Computed values

We ran r2SCAN on Sr₂Pt₃AuSb₄ (space group P4̄m2, #115) and found that its Fermi-level density of states g(E_F) in the presence of SOC is 0.35 per eV per atom. We ran r2SCAN on Ca₃Au₂ (space group P4/mbm, #127) and found that its Fermi-level density of states g(E_F) in the presence of SOC is 0.68 per eV per atom.